Calculated properties

## Co2NiB (I-4)
HISS results
magnetization M: 1.0 μB per atom

## tetragonal WFePt2(100) surface (I4/mmm), 7.5 Å film
DFT (PBEsol) results
magnetization M: 0.6 μB per atom

## orthorhombic Fe2CoNi3(010) surface (Cmmm), 20.9 Å film
DFT (r2SCAN) results
magnetization M: 1.7 μB per atom

## ScCo2Zn (Cmcm)
DFT (PBEsol) results
magnetization M: 0.0 μB per atom